DFT results

Compound, Space group, Theory, Result
monoclinic K₂MgHfS₄, "P2/m, #10", r2SCAN, energy above the hull (EAH) 0.0 meV per atom; E_coh 4.41 eV/atom; mass per unit volume 3.71 g cm⁻³; formation energy per atom including spin-orbit coupling -1.712 eV/atom
La7Zn3, C2/m, r2SCAN, 46 component of the elastic stiffness tensor in Voigt notation -1.3 GPa
tetragonal La₂NiAgC, "P4/mmm, #123", r2SCAN, La-5d N(EF) per eV per La atom 1.09; La-4f N(EF) per eV per La atom 0.11; Ni-3d N(EF) per eV per Ni atom 0.73; Ag-4d N(EF) per eV per Ag atom 0.070; C-2p N(EF) per eV per C atom 0.30
Li4NCl, R-3m, r2SCAN, 11 component of the elastic stiffness tensor in Voigt notation 99.4 GPa; 12 component of the elastic stiffness tensor in Voigt notation 26.1 GPa; 13 component of the elastic stiffness tensor in Voigt notation 15.0 GPa; 33 component of the elastic stiffness tensor in Voigt notation 78.4 GPa; 44 component of the elastic stiffness tensor in Voigt notation 28.3 GPa; 14 component of the elastic stiffness tensor in Voigt notation -1.1 GPa
rhombohedral LaY₃, "R3̄m, #166", r2SCAN, "plasma frequency ωp 1.65 eV; vF,rms 1.92 ×10⁵ m/s; product of resistivity and mean free path 38.3 ×10⁻¹⁶ Ω m²; lowest plasma frequency ωp 1.49 eV; maximum plasma frequency 1.73 eV; figure of merit ρλ along the optimal transport axis 37.0 ×10⁻¹⁶ Ω m²"
orthorhombic LaZn₇Al₅, "Imm2, #44", r2SCAN, CIELAB lightness L* 89; a* 1; CIELAB b* 1; C*ab 1
rhombohedral Ag₆SeCl₁₂, "R3̄, #148", r²SCAN+rVV10, density of states at the Fermi level 0.38 per eV per atom
orthorhombic Sr₃Ni, "Cmcm, #63", r²SCAN+rVV10, ε2 at 3 eV excluding the intraband (Drude) term 4.4; ε2 at 5 eV excluding the intraband (Drude) term 1.6